Calculated properties

Calculations on a neutral F interstitial in CuInAl4O8 (space group F-43m) (28-atom cell) with DFT (r2SCAN) yield a calculated widest gap near the Fermi level of 0.925 eV and a calculated gap between filled and empty levels of 0.026 eV.

With DFT (PBEsol), we obtain for a (010) thin film of MgPPd3 (about 8 Å thick (on the ordered crystal's own axes), with Zn for the outermost Mg) a work function of 4.9 eV.

Calculations on a Cu atom occupying a Co lattice site in Co3Mo2Rh3 (space group P-6m2) (1 in 9) with DFT (r2SCAN) yield a substitution energy of 0.3 eV.

With hybrid DFT (HSE06), we obtain for neutral antisite Sb on the Al sublattice (site 4 of 6) in Al6As6GaSb (space group R3m) (42-atom cell, from the pure elements) (remark: doubtful: it includes the strain energy of another functional's geometry) a defect formation energy of 3.0 eV.

With DFT (PBEsol), we obtain for a (110) thin film of Ir8Mg (about 12 Å thick ({100} on the underlying cubic axes), with Ru for the outermost Ir) a mean distance to the nearest neighbour of 2.622 Å, a height between the outermost atoms of 9.418 Å and a distance from a replaced site to the nearest atom of the rest of the film of 2.581 Å.

With hybrid DFT (HSE06), we obtain for a (100) thin film of BaFeSi3 (about 8 Å thick (on the ordered crystal's own axes), with Ni for the outermost Fe) a calculated band gap of 0.0 eV.

With r2SCAN+SOC, we obtain for an In atom occupying an Al lattice site (2-fold site) in Al5Fe (space group I4/mcm) (1 in 40) a density of states within about 0.4 eV of the Fermi level of 0.566 states/eV per atom.

Calculations on a Nb atom occupying a Ta lattice site in NTaV (space group P3m1) (1 in 9) with DFT (r2SCAN) yield a lattice constant a of 2.992 Å, a lattice constant c of 4.639 Å, a mean distance from the doped site to its 3 nearest neighbours of 2.167 Å and a change in volume per atom of 0.131 %.